Relaxed structures from a DFT study of Te on Si's site next to interstitial H in Si (Fd-3m)

They can include metastable forms and reference structures, such as a clean host or a free molecule. Learned potentials proposed many of the starting structures, and made any amorphous part.

A periodic cell (HSi255Te, charge +1), relaxed in HSE06:
257
Lattice="-10.8781 10.8781 10.8781 10.8781 -10.8781 10.8781 10.8781 10.8781 -10.8781" pbc="T T T"
Si 9.518 9.519 -9.517
Si 10.878 8.159 -8.16
Si 8.157 10.877 -8.159
Si 9.519 6.799 -6.801
Si 9.517 12.237 -6.8
Si 6.801 14.951 -6.801
Si 5.439 5.446 -5.439
Si 16.311 5.439 -5.437
Si 8.158 8.156 -5.444
Si 13.595 8.158 -5.442
Si 10.875 10.875 -5.442
Si 8.157 13.595 -5.441
Si 5.448 16.304 -5.43
Si 4.09 4.093 -4.063
Si 9.523 4.082 -4.076
Si 6.799 6.802 -4.078
Si 12.235 6.797 -4.086
Si 9.511 9.519 -4.086
Si 6.772 12.239 -4.105
Si 4.076 14.951 -4.076
Si 8.118 10.874 -2.76
Si 5.441 2.72 -2.71
Si 10.879 2.718 -2.719
Si 16.312 2.719 -2.718
Si 2.713 5.445 -2.714
Si 8.157 5.439 -2.72
Si 13.591 5.434 -2.726
Si 5.433 8.156 -2.72
Si 10.872 8.152 -2.729
Si 2.719 10.878 -2.72
Si 5.437 13.595 -2.72
Si 2.721 16.305 -2.707
Si 4.082 1.362 -1.351
Si 9.524 1.361 -1.353
Si 14.956 1.358 -1.36
Si 20.396 1.358 -1.358
Si 1.36 4.079 -1.358
Si 6.801 4.082 -1.355
Si 12.238 4.077 -1.36
Si 17.68 4.074 -1.363
Si 4.076 6.8 -1.358
Si 9.517 6.799 -1.361
Si 14.968 6.782 -1.373
Si 1.361 9.519 -1.359
Si 6.792 9.519 -1.366
Si 12.243 9.51 -1.379
Si 4.077 12.237 -1.361
Si 9.47 12.22 -1.407
Si 1.357 14.951 -1.353
Si 6.795 14.955 -1.358
Si 4.076 17.674 -1.354
Si 1.356 20.393 -1.351
Si 10.807 10.818 -0.07
Si -0.002 0.001 0.004
Si 5.439 0 0.005
Si 10.878 -0.002 0.001
Si 16.316 0.001 0.001
Si 2.717 2.72 0.004
Si 8.159 2.718 0.002
Si 13.595 2.716 -0.001
Si 0.001 5.438 0.001
Si 5.434 5.437 0
Si 10.873 5.434 -0.004
Si 16.319 5.429 -0.001
Si 13.582 8.127 -0.024
Si 2.718 8.159 0.001
Si 8.148 8.152 -0.005
Si 0.003 10.879 -0.001
Si 5.435 10.875 -0.002
Si 2.721 13.596 0.001
Si 8.154 13.596 0.001
Si 0 16.316 0.002
Si 5.437 16.317 0.002
Si 2.718 19.035 0.005
Si 4.068 -1.35 1.362
Si 9.517 -1.359 1.361
Si 14.956 -1.359 1.358
Si 1.357 1.362 1.361
Si 6.799 1.36 1.362
Si 12.235 1.358 1.357
Si 17.677 1.358 1.359
Si -1.354 4.073 1.358
Si 4.078 4.079 1.361
Si 9.518 4.077 1.361
Si 14.96 4.07 1.357
Si 1.361 6.798 1.359
Si 6.792 6.797 1.358
Si 12.24 6.779 1.363
Si -1.352 9.515 1.357
Si 4.077 9.519 1.358
Si 9.498 9.51 1.366
Si 1.36 12.24 1.358
Si 6.788 12.243 1.355
Si -1.358 14.957 1.361
Si 4.077 14.958 1.361
Si 1.358 17.676 1.362
Si 5.423 -2.704 2.721
Si 10.875 -2.717 2.722
Si 16.316 -2.717 2.718
Si 2.713 0.005 2.721
Si 8.157 0 2.72
Si 13.591 -0.002 2.714
Si 0 2.718 2.722
Si 5.437 2.718 2.719
Si 10.876 2.716 2.718
Si 16.317 2.715 2.719
Si -2.708 5.427 2.722
Si 2.719 5.439 2.719
Si 8.151 5.434 2.714
Si 13.598 5.421 2.721
Si 10.853 8.127 2.705
Si 0.004 8.157 2.719
Si 5.435 8.158 2.718
Si -2.703 10.876 2.721
Si 2.72 10.884 2.714
Si 8.144 10.88 2.717
Si 0.003 13.598 2.718
Si 5.435 13.6 2.722
Si -2.715 16.323 2.714
Si 2.719 16.317 2.72
Si 4.077 -4.078 4.079
Si 9.511 -4.073 4.079
Si 14.957 -4.074 4.08
Si 1.358 -1.359 4.078
Si 6.797 -1.358 4.079
Si 12.236 -1.359 4.079
Si 17.675 -1.359 4.078
Si 4.078 1.361 4.078
Si 9.518 1.358 4.079
Si 14.947 1.358 4.069
Si 1.36 4.08 4.078
Si 6.797 4.077 4.077
Si 12.234 4.07 4.083
Si -1.355 6.796 4.077
Si 4.078 6.8 4.078
Si 9.504 6.782 4.091
Si 14.961 6.772 4.083
Si -4.053 9.514 4.083
Si 1.361 9.528 4.069
Si 6.792 9.518 4.08
Si -1.352 12.24 4.083
Si 4.077 12.239 4.079
Si 9.498 12.231 4.088
Si -4.064 14.971 4.091
Si 1.361 14.957 4.078
Si 12.147 9.39 4.207
Si 10.872 -5.43 5.445
Si 8.158 -2.715 5.441
Si 13.595 -2.717 5.439
Si 5.438 0.002 5.436
Si 10.878 0.001 5.438
Si 16.301 -0.002 5.423
Si 2.721 2.722 5.436
Si 8.16 2.72 5.435
Si 13.596 2.715 5.44
Si 0.001 5.439 5.437
Si 5.44 5.439 5.434
Si 10.876 5.429 5.442
Si -2.708 8.149 5.449
Si 2.72 8.174 5.423
Si 8.151 8.158 5.439
Si 0.004 10.878 5.44
Si 5.435 10.88 5.439
Si -2.711 13.598 5.442
Si 2.718 13.596 5.438
Si 8.148 13.602 5.445
Si -0.001 16.315 5.435
Si 13.628 8.112 5.485
Si -5.394 10.847 5.485
Si 10.853 10.892 5.47
Si 9.517 -6.798 6.798
Si 6.799 -4.081 6.795
Si 12.235 -4.073 6.8
Si 4.079 -1.36 6.793
Si 9.519 -1.358 6.798
Si 14.955 -1.359 6.798
Si 1.354 1.365 6.789
Si 6.8 1.361 6.792
Si 12.236 1.358 6.8
Si -1.358 4.077 6.796
Si 4.078 4.086 6.792
Si 9.515 4.074 6.802
Si -4.074 6.793 6.804
Si 1.357 6.824 6.773
Si 6.794 6.797 6.8
Si 12.228 6.776 6.822
Si -6.795 9.514 6.826
Si -1.355 9.521 6.802
Si 4.078 9.52 6.798
Si 9.504 9.507 6.815
Si -4.057 12.247 6.822
Si 1.361 12.238 6.8
Si 6.792 12.239 6.8
Si 4.077 14.955 6.798
Si 2.716 0.002 8.144
Si 5.444 2.724 8.149
Si 2.722 5.479 8.118
Si 10.873 -8.154 8.164
Si 8.157 -5.439 8.159
Si 5.439 -2.72 8.152
Si 10.877 -2.715 8.16
Si 8.163 0.006 8.152
Si 0.001 2.718 8.155
Si 10.878 2.718 8.16
Si -2.715 5.433 8.164
Si 8.158 5.439 8.158
Si -5.43 8.149 8.171
Si 0.001 8.16 8.158
Si 5.44 8.163 8.158
Si 10.876 8.155 8.168
Si -8.158 10.876 8.176
Si -2.708 10.875 8.171
Si 2.719 10.878 8.158
Si 8.151 10.884 8.164
Si 9.523 -4.083 9.516
Si 6.814 -1.371 9.505
Si 4.087 1.353 9.499
Si 9.52 1.358 9.519
Si 1.376 4.126 9.471
Si 6.798 4.08 9.518
Si -1.358 6.802 9.521
Si 4.078 6.805 9.512
Si 9.515 6.795 9.523
Si -4.077 9.521 9.524
Si 1.36 9.519 9.517
Si 6.797 9.52 9.52
Si 2.779 2.789 10.808
Si 8.159 -8.16 10.879
Si 8.167 -2.723 10.877
Si 5.469 0.014 10.854
H 0.003 2.715 10.882
Si 8.163 2.724 10.874
Si 0.001 5.443 10.879
Si 5.444 5.449 10.873
Si -2.721 8.16 10.88
Si 2.721 8.161 10.876
Si 8.16 8.163 10.878
Si 0.883 1.836 11.762
Si 4.206 -1.487 12.148
Si 6.821 -4.102 12.228
Si 6.817 1.356 12.241
Si 4.087 4.098 12.244
Si -4.106 6.824 12.236
Si 1.354 6.809 12.233
Si 6.8 6.805 12.236
Si -1.408 4.126 12.255
Te 2.67 0.049 13.549
Si 5.484 -2.766 13.629
Si 5.469 2.743 13.583
Si -2.76 5.479 13.601
Si 2.716 5.453 13.595
Si -0.071 2.789 13.658
Si -4.086 4.086 14.957
Si 1.365 4.098 14.966
Si 4.206 1.45 15.085
Si 2.704 2.743 16.348
Si 1.362 1.356 17.696

A periodic cell (HSi255Te, charge +1), relaxed in DD-r2SCAN (8.5% exact exchange):
257
Lattice="-10.8755 10.8755 10.8755 10.8755 -10.8755 10.8755 10.8755 10.8755 -10.8755" pbc="T T T"
Si 9.515 9.517 -9.514
Si 10.875 8.157 -8.157
Si 8.155 10.875 -8.156
Si 9.517 6.798 -6.799
Si 9.514 12.234 -6.798
Si 6.799 14.948 -6.8
Si 5.437 5.445 -5.437
Si 16.307 5.438 -5.435
Si 8.155 8.154 -5.442
Si 13.591 8.156 -5.44
Si 10.872 10.873 -5.441
Si 8.155 13.592 -5.439
Si 5.446 16.301 -5.428
Si 4.088 4.092 -4.061
Si 9.52 4.081 -4.074
Si 6.797 6.801 -4.076
Si 12.232 6.795 -4.084
Si 9.509 9.516 -4.085
Si 6.77 12.237 -4.104
Si 4.075 14.948 -4.075
Si 8.114 10.871 -2.76
Si 5.44 2.72 -2.709
Si 10.876 2.718 -2.717
Si 16.308 2.719 -2.716
Si 2.712 5.444 -2.713
Si 8.155 5.438 -2.719
Si 13.587 5.432 -2.725
Si 5.431 8.154 -2.718
Si 10.869 8.15 -2.728
Si 2.717 10.875 -2.719
Si 5.435 13.592 -2.719
Si 2.72 16.3 -2.706
Si 4.08 1.362 -1.35
Si 9.522 1.361 -1.352
Si 14.952 1.358 -1.358
Si 20.39 1.358 -1.357
Si 1.359 4.078 -1.357
Si 6.799 4.081 -1.354
Si 12.235 4.076 -1.359
Si 17.675 4.073 -1.362
Si 4.075 6.798 -1.357
Si 9.514 6.798 -1.36
Si 14.964 6.781 -1.373
Si 1.36 9.517 -1.359
Si 6.789 9.516 -1.365
Si 12.239 9.508 -1.378
Si 4.076 12.234 -1.36
Si 9.465 12.217 -1.409
Si 1.357 14.947 -1.352
Si 6.792 14.952 -1.357
Si 4.075 17.67 -1.353
Si 1.355 20.388 -1.35
Si 10.803 10.816 -0.071
Si -0.002 0.001 0.004
Si 5.437 0.001 0.005
Si 10.876 -0.002 0.002
Si 16.311 0.001 0.002
Si 2.716 2.72 0.004
Si 8.156 2.718 0.002
Si 13.592 2.715 0
Si 0 5.437 0.002
Si 5.432 5.436 0
Si 10.87 5.433 -0.004
Si 16.315 5.428 -0.001
Si 13.579 8.125 -0.024
Si 2.717 8.158 0.001
Si 8.146 8.15 -0.004
Si 0.002 10.877 -0.001
Si 5.434 10.873 -0.002
Si 2.72 13.593 0.002
Si 8.15 13.593 0.001
Si 0 16.312 0.002
Si 5.435 16.314 0.003
Si 2.717 19.031 0.005
Si 9.514 -1.358 1.361
Si 14.952 -1.358 1.359
Si 4.067 -1.349 1.362
Si 1.356 1.362 1.361
Si 6.797 1.36 1.362
Si 12.231 1.358 1.358
Si 17.672 1.357 1.359
Si -1.354 4.072 1.358
Si 4.076 4.078 1.362
Si 9.515 4.076 1.361
Si 14.956 4.07 1.357
Si 1.36 6.796 1.359
Si 6.789 6.795 1.358
Si 12.237 6.778 1.363
Si -1.352 9.513 1.357
Si 4.076 9.517 1.359
Si 9.496 9.508 1.366
Si 1.36 12.237 1.358
Si 6.786 12.24 1.355
Si -1.358 14.953 1.361
Si 4.076 14.955 1.361
Si 1.357 17.672 1.362
Si 5.421 -2.703 2.721
Si 10.872 -2.716 2.722
Si 16.312 -2.716 2.718
Si 2.712 0.006 2.72
Si 8.155 0 2.72
Si 13.587 -0.001 2.714
Si 0 2.718 2.721
Si 5.436 2.718 2.718
Si 10.873 2.715 2.718
Si 16.312 2.714 2.719
Si -2.708 5.425 2.722
Si 2.718 5.438 2.719
Si 8.149 5.432 2.714
Si 13.595 5.421 2.721
Si 10.85 8.125 2.706
Si 0.003 8.156 2.719
Si 5.434 8.157 2.718
Si -2.703 10.874 2.721
Si 2.719 10.881 2.714
Si 8.142 10.878 2.717
Si 0.002 13.595 2.718
Si 5.434 13.597 2.722
Si -2.715 16.32 2.714
Si 2.718 16.314 2.72
Si 4.075 -4.077 4.078
Si 9.509 -4.072 4.079
Si 14.953 -4.073 4.079
Si 1.357 -1.359 4.077
Si 6.795 -1.358 4.078
Si 12.232 -1.358 4.078
Si 17.67 -1.359 4.077
Si 4.076 1.361 4.077
Si 9.515 1.358 4.078
Si 14.942 1.357 4.069
Si 1.359 4.079 4.078
Si 6.795 4.076 4.077
Si 12.231 4.07 4.082
Si -1.355 6.795 4.076
Si 4.077 6.799 4.077
Si 9.501 6.78 4.091
Si 14.957 6.771 4.083
Si -4.053 9.512 4.083
Si 1.36 9.526 4.069
Si 6.79 9.516 4.079
Si -1.352 12.238 4.082
Si 4.076 12.236 4.078
Si 9.497 12.229 4.087
Si -4.063 14.968 4.09
Si 1.36 14.954 4.078
Si 12.141 9.386 4.209
Si 10.869 -5.428 5.445
Si 8.155 -2.714 5.44
Si 13.591 -2.716 5.438
Si 5.437 0.002 5.435
Si 10.875 0.001 5.437
Si 16.296 -0.002 5.423
Si 2.72 2.721 5.435
Si 8.157 2.719 5.434
Si 13.593 2.714 5.439
Si 0.001 5.439 5.436
Si 5.439 5.438 5.433
Si 10.873 5.428 5.442
Si -2.708 8.147 5.447
Si 2.719 8.173 5.423
Si 8.148 8.156 5.439
Si 0.003 10.876 5.439
Si 5.434 10.878 5.439
Si -2.71 13.595 5.442
Si 2.717 13.594 5.437
Si 8.146 13.599 5.444
Si -0.001 16.311 5.434
Si 13.623 8.11 5.485
Si -5.392 10.845 5.485
Si 10.85 10.889 5.47
Si 9.514 -6.796 6.797
Si 6.797 -4.08 6.794
Si 12.232 -4.072 6.799
Si 4.077 -1.36 6.792
Si 9.517 -1.358 6.796
Si 14.951 -1.359 6.796
Si 1.353 1.364 6.788
Si 6.798 1.361 6.791
Si 12.233 1.357 6.799
Si -1.359 4.077 6.794
Si 4.077 4.085 6.791
Si 9.512 4.073 6.801
Si -4.074 6.792 6.803
Si 1.357 6.823 6.772
Si 6.792 6.796 6.8
Si 12.225 6.773 6.822
Si -6.794 9.512 6.824
Si -1.355 9.519 6.8
Si 4.077 9.518 6.797
Si 9.501 9.504 6.815
Si -4.056 12.244 6.822
Si 1.36 12.236 6.799
Si 6.79 12.237 6.8
Si 4.075 14.952 6.797
Si 5.437 -2.719 8.15
Si 2.715 0.002 8.143
Si 5.443 2.724 8.148
Si 2.722 5.479 8.116
Si 10.87 -8.152 8.162
Si 8.155 -5.437 8.157
Si 10.874 -2.715 8.159
Si 8.161 0.006 8.15
Si 0 2.718 8.151
Si 10.876 2.717 8.158
Si -2.715 5.433 8.162
Si 8.156 5.438 8.157
Si -5.429 8.147 8.169
Si 0.001 8.159 8.156
Si 5.439 8.162 8.157
Si 10.873 8.153 8.167
Si -8.156 10.874 8.174
Si -2.707 10.873 8.17
Si 2.718 10.876 8.157
Si 8.149 10.881 8.163
Si 9.52 -4.082 9.514
Si 6.813 -1.371 9.502
Si 4.085 1.354 9.498
Si 9.517 1.358 9.517
Si 1.376 4.128 9.467
Si 6.796 4.079 9.516
Si -1.359 6.801 9.518
Si 4.077 6.804 9.51
Si 9.512 6.794 9.522
Si -4.077 9.519 9.522
Si 1.359 9.517 9.516
Si 6.795 9.518 9.519
Si 2.777 2.79 10.805
Si 8.156 -8.158 10.877
Si 8.165 -2.722 10.875
Si 5.468 0.014 10.851
H 0.016 2.701 10.892
Si 8.161 2.723 10.872
Si 0 5.443 10.877
Si 5.443 5.447 10.871
Si -2.721 8.159 10.878
Si 2.72 8.16 10.874
Si 8.157 8.161 10.876
Si 0.89 1.827 11.767
Si 4.208 -1.49 12.142
Si 6.82 -4.102 12.226
Si 6.815 1.356 12.239
Si 4.085 4.097 12.241
Si -4.105 6.823 12.234
Si 1.353 6.807 12.231
Si 6.798 6.803 12.234
Si -1.41 4.128 12.253
Te 2.673 0.045 13.549
Si 5.483 -2.766 13.625
Si 5.468 2.743 13.581
Si -2.761 5.479 13.599
Si 2.716 5.451 13.593
Si -0.072 2.79 13.654
Si -4.086 4.085 14.954
Si 1.364 4.097 14.963
Si 4.208 1.452 15.085
Si 2.704 2.743 16.346
Si 1.362 1.356 17.692

A periodic cell (HSi255Te, charge +1), relaxed in r2SCAN:
257
Lattice="-10.8885 10.8885 10.8885 10.8885 -10.8885 10.8885 10.8885 10.8885 -10.8885" pbc="T T T"
Si 9.527 9.528 -9.526
Si 10.889 8.167 -8.167
Si 8.165 10.888 -8.166
Si 9.529 6.806 -6.807
Si 9.526 12.248 -6.806
Si 6.807 14.966 -6.808
Si 16.327 5.444 -5.442
Si 5.444 5.451 -5.444
Si 8.166 8.164 -5.449
Si 13.608 8.166 -5.447
Si 10.886 10.886 -5.447
Si 8.165 13.608 -5.446
Si 5.453 16.32 -5.435
Si 4.094 4.097 -4.066
Si 9.532 4.086 -4.079
Si 6.806 6.809 -4.081
Si 12.247 6.804 -4.089
Si 9.52 9.528 -4.09
Si 6.779 12.251 -4.109
Si 4.08 14.966 -4.08
Si 8.125 10.884 -2.763
Si 5.447 2.723 -2.712
Si 10.89 2.721 -2.721
Si 16.328 2.722 -2.72
Si 8.165 5.444 -2.723
Si 13.604 5.439 -2.729
Si 2.716 5.451 -2.716
Si 5.439 8.164 -2.722
Si 10.883 8.16 -2.732
Si 2.721 10.888 -2.722
Si 5.442 13.608 -2.723
Si 2.724 16.32 -2.709
Si 4.086 1.364 -1.352
Si 9.533 1.363 -1.354
Si 14.97 1.359 -1.36
Si 1.362 4.083 -1.359
Si 6.808 4.086 -1.355
Si 12.25 4.081 -1.36
Si 17.697 4.078 -1.364
Si 4.081 6.806 -1.359
Si 9.526 6.806 -1.362
Si 14.983 6.788 -1.375
Si 1.362 9.528 -1.36
Si 6.798 9.528 -1.367
Si 12.254 9.519 -1.379
Si 4.081 12.248 -1.362
Si 9.477 12.233 -1.41
Si 1.359 14.965 -1.354
Si 6.8 14.97 -1.359
Si 4.08 17.691 -1.355
Si 1.358 20.413 -1.352
Si 10.817 10.829 -0.071
Si -0.002 0.001 0.004
Si 5.444 0 0.005
Si 10.889 -0.002 0.002
Si 16.331 0.001 0.001
Si 2.72 2.723 0.004
Si 8.167 2.721 0.002
Si 13.609 2.719 -0.001
Si 0.001 5.443 0.001
Si 5.439 5.442 0
Si 10.883 5.439 -0.004
Si 16.336 5.434 -0.001
Si 13.596 8.134 -0.024
Si 2.72 8.167 0.001
Si 8.156 8.16 -0.005
Si 0.003 10.89 -0.001
Si 5.441 10.886 -0.002
Si 2.724 13.609 0.002
Si 8.159 13.61 0.001
Si 0.001 16.332 0.002
Si 4.072 -1.351 1.363
Si 9.526 -1.36 1.362
Si 14.97 -1.36 1.36
Si 1.358 1.363 1.363
Si 6.806 1.362 1.363
Si 12.247 1.36 1.359
Si 17.694 1.359 1.361
Si -1.355 4.076 1.36
Si 4.082 4.083 1.363
Si 9.527 4.081 1.363
Si 14.974 4.074 1.358
Si 1.362 6.804 1.36
Si 6.798 6.804 1.359
Si 12.253 6.786 1.365
Si -1.353 9.524 1.358
Si 4.081 9.528 1.36
Si 9.508 9.519 1.367
Si 1.362 12.252 1.359
Si 6.795 12.254 1.356
Si -1.36 14.971 1.363
Si 4.081 14.973 1.362
Si 1.36 17.693 1.363
Si 5.428 -2.706 2.724
Si 10.886 -2.719 2.725
Si 16.332 -2.72 2.72
Si 2.716 0.006 2.724
Si 8.165 0 2.723
Si 13.604 -0.001 2.717
Si 0.001 2.721 2.725
Si 5.443 2.721 2.721
Si 10.887 2.719 2.721
Si 16.333 2.717 2.722
Si -2.71 5.432 2.725
Si 2.722 5.444 2.722
Si 8.159 5.439 2.716
Si 13.612 5.427 2.724
Si 10.863 8.134 2.709
Si 0.004 8.166 2.722
Si 5.441 8.166 2.72
Si -2.706 10.887 2.724
Si 2.723 10.894 2.717
Si 8.152 10.891 2.72
Si 0.003 13.612 2.721
Si 5.441 13.613 2.725
Si -2.717 16.339 2.716
Si 2.721 16.333 2.723
Si 4.081 -4.082 4.083
Si 9.52 -4.076 4.083
Si 14.971 -4.078 4.084
Si 1.359 -1.36 4.082
Si 6.803 -1.359 4.083
Si 12.248 -1.36 4.083
Si 17.692 -1.361 4.082
Si 4.082 1.362 4.082
Si 9.527 1.359 4.083
Si 14.961 1.359 4.073
Si 1.362 4.084 4.082
Si 6.804 4.081 4.081
Si 12.246 4.074 4.087
Si -1.356 6.803 4.081
Si 4.082 6.807 4.082
Si 9.513 6.788 4.095
Si 14.975 6.779 4.087
Si -4.057 9.523 4.087
Si 1.362 9.537 4.073
Si 6.799 9.527 4.084
Si 9.508 12.244 4.092
Si -1.353 12.252 4.087
Si 4.081 12.251 4.083
Si -4.067 14.986 4.095
Si 1.362 14.971 4.083
Si 12.155 9.396 4.215
Si 8.166 -2.717 5.447
Si 13.608 -2.72 5.445
Si 5.444 0.002 5.442
Si 10.889 0.001 5.444
Si 16.316 -0.002 5.429
Si 2.724 2.724 5.441
Si 8.168 2.722 5.44
Si 13.61 2.717 5.445
Si 0.002 5.445 5.442
Si 5.446 5.444 5.439
Si 10.887 5.434 5.448
Si 2.723 8.182 5.429
Si 8.158 8.166 5.445
Si 0.004 10.889 5.445
Si 5.441 10.89 5.445
Si -2.713 13.612 5.448
Si 2.72 13.61 5.444
Si -0.001 16.331 5.44
Si 10.883 -5.435 5.451
Si 13.64 8.119 5.491
Si -2.71 8.157 5.454
Si -5.398 10.858 5.491
Si 10.863 10.902 5.477
Si 8.156 13.616 5.451
Si 9.526 -6.804 6.805
Si 6.806 -4.085 6.802
Si 12.247 -4.077 6.807
Si 4.083 -1.361 6.8
Si 9.529 -1.359 6.804
Si 14.969 -1.361 6.804
Si 1.356 1.366 6.796
Si 6.806 1.363 6.799
Si 12.248 1.359 6.807
Si -1.36 4.082 6.801
Si 4.082 4.09 6.799
Si 9.524 4.078 6.809
Si -4.078 6.8 6.811
Si 1.359 6.831 6.78
Si 6.801 6.804 6.807
Si 12.239 6.781 6.829
Si -6.802 9.523 6.832
Si -1.356 9.53 6.808
Si 4.082 9.529 6.804
Si 9.513 9.516 6.823
Si -4.06 12.259 6.829
Si 1.362 12.25 6.807
Si 6.798 12.251 6.807
Si 4.081 14.97 6.804
Si 2.726 5.485 8.125
Si 10.883 -8.162 8.172
Si 8.165 -5.444 8.167
Si 5.444 -2.723 8.159
Si 10.888 -2.718 8.169
Si 2.719 0.002 8.153
Si 8.171 0.006 8.16
Si 0 2.722 8.16
Si 5.45 2.727 8.157
Si 10.889 2.72 8.168
Si -2.718 5.439 8.172
Si 8.166 5.445 8.166
Si -5.436 8.157 8.179
Si 0.002 8.168 8.166
Si 5.446 8.171 8.166
Si 10.887 8.163 8.176
Si -8.165 10.887 8.184
Si -2.71 10.886 8.179
Si 2.722 10.889 8.166
Si 8.159 10.894 8.172
Si 9.527 -9.529 9.53
Si 9.532 -4.087 9.525
Si 6.822 -1.373 9.513
Si 4.091 1.355 9.509
Si 9.529 1.36 9.528
Si 1.377 4.133 9.478
Si 6.804 4.084 9.527
Si -1.36 6.81 9.529
Si 4.082 6.812 9.521
Si 9.524 6.802 9.533
Si -4.081 9.53 9.533
Si 1.362 9.529 9.527
Si 6.804 9.529 9.53
Si 2.781 2.793 10.817
Si 8.167 -8.168 10.89
Si 8.176 -2.726 10.887
Si 5.476 0.013 10.864
H 0.017 2.705 10.906
Si 8.171 2.726 10.884
Si -5.447 5.445 10.891
Si 0 5.45 10.889
Si 5.45 5.454 10.884
Si -8.167 8.166 10.893
Si -2.724 8.168 10.891
Si 2.724 8.169 10.887
Si 8.168 8.171 10.889
Si 0.894 1.828 11.783
Si 6.829 -4.107 12.24
Si 4.214 -1.493 12.156
Si -4.11 6.831 12.248
Si 1.356 6.815 12.245
Si 6.806 6.812 12.248
Si 6.824 1.357 12.253
Si -1.411 4.133 12.267
Si 4.091 4.102 12.255
Si 5.491 -2.769 13.641
Te 2.673 0.048 13.563
Si 5.476 2.747 13.597
Si -2.764 5.485 13.615
Si 2.719 5.457 13.609
Si -0.072 2.793 13.671
Si -4.091 4.09 14.972
Si 1.366 4.102 14.981
Si 4.214 1.455 15.104
Si 2.708 2.747 16.365
Si 1.364 1.357 17.713
